Simulation summary

band alignment (HSE06, as a correction to r2SCAN+rVV10) run on monoclinic TaFeSr2O6 (11-1) surface (No. 12) (remark: from the mean of two faces 2.4 eV apart; about 1.3 eV more on a face of like energy) finished: HSE06 valence band offset (hole barrier) from InP at the most stable surface = 0.23 eV
band alignment (HSE06, as a correction to r2SCAN+rVV10) run on orthorhombic In2MgGeN4 (010) surface (No. 31), against: InP (remark: about 0.3 eV less on a face of like energy) finished: HSE06 valence band offset (hole barrier) from InP at the most stable surface = 0.34 eV, minimum band offset relative to InP (HSE06) = 0.33 eV
band alignment (HSE06, as a correction to r2SCAN+rVV10) run on monoclinic RuNdSr2O6 (11-1) surface (No. 12) (remark: from the mean of two faces 0.7 eV apart; about 1.4 eV more on a face of like energy; 4f levels left out) finished: HSE06 valence band offset (hole barrier) from InP at the most stable surface = -0.59 eV
band alignment (HSE06, as a correction to r2SCAN+rVV10) run on Ba2PrRuO6 (C2/m), (100) surface (remark: from the mean of two faces 1.0 eV apart; about 1.5 eV more on a face of like energy; 4f levels left out) finished: HSE06 valence band offset (hole barrier) from InP at the most stable surface = -0.69 eV
band alignment (HSE06, as a correction to r2SCAN+rVV10) run on monoclinic FeSr2SbO6 (100) surface (No. 12) (remark: from the mean of two faces 2.2 eV apart; about 1.6 eV more on a face of like energy) finished: HSE06 valence band offset (hole barrier) from InP at the most stable surface = -0.08 eV